Simulation summary

cubic TaTiWMo (space group F-43m) by PET-OMAD-S (machine-learned potential) → bulk modulus 196 GPa